First-principles data

Hf5C3Sn2 [C2/m], neutral Hf vacancy (site 3 of 3), 30-atom cell, from the pure elements / r2SCAN+SOC (remark: doubtful: it includes the strain energy of another functional's geometry) / energy of formation 4.5 eV
CsK2InBr4 [I4/mmm] / r2SCAN meta-GGA / elastic constant C33 37.27 GPa / elastic constant C44 3.42 GPa / Poisson's ratio (Hill) 0.314 / vL (polycrystal) 2.673 km s⁻¹ / aggregate shear-wave velocity VS 1.392 km s⁻¹ / ΘD (elastic) 135.7 K
Cd5STe4 [Cm], Te-site Se (Se_Te) (site 4 of 4), 1 of 12 replaced / DFT-LDA (remark: doubtful: it includes the strain energy of another functional's geometry) / substitution energy E_sub -0.3 eV
NbFeP [Pnma], (010) surface plane, 7.1 Å thick film / DFT (PBEsol) / ⟨dNN⟩ 2.324 Å / slab thickness between the outermost nuclei 5.493 Å / minimum nearest-neighbour distance 2.206 Å
IrCo2Al [P4/mmm], (110) surface plane, 9.2 Å thick film / r2SCAN meta-GGA / ⟨dNN⟩ 2.509 Å / slab thickness between the outermost nuclei 7.978 Å / minimum nearest-neighbour distance 2.481 Å
In4GaP2As3 [C2], In-site Hg (Hg_In) (next to 3 As and 1 P), 1 of 12 replaced / SG4 (remark: doubtful: it includes the strain energy of another functional's geometry) / substitution energy E_sub 1.2 eV
HfVO4 [P2/c], (010) surface plane, 10.2 Å thick film / r2SCAN+D3(BJ)-ATM / E_vac − E_VBM 5.5 eV
GaAl2P2As [Cm], neutral missing As atom (v_As), 36 atoms per supercell, pure elements as reference / MACE-MPA-0 (machine-learned potential) / energy of formation 3.2 eV
HgPF6Br [P1], sheet, 2 layers / HSE06+D3 / theoretical smallest direct gap 1.139 eV
CaIn2SnTe4 [P2/m], neutral native Te interstitial (Te_i), 32 atoms per supercell, pure elements as reference / r2SCAN meta-GGA / energy of formation 1.5 eV
MnAsSe [P2_1/c], (001) surface plane, 8.0 Å thick film / HISS / magnetic moment 0.9 Bohr magnetons per atom
InGaTe2 [P-3m1], sheet, 2-layer stack / HSE06+D3 / theoretical smallest direct gap 1.655 eV